{"formula": "Ru at the Σ13 (320) symmetric tilt grain boundary about [001] in fcc Cu", "case": "one solute atom per 0.69 nm²", "xc": "PBEsol", "remark": "the same calculation in r2SCAN missed its lab check", "segregation energy from a substitutional site in bulk Cu (negative if bound) (most stable site) [eV]": -0.16}